Calculated properties

Formula, Method, Calculated band gap [eV]
changchengite (BiIrS), HSE06, 1.43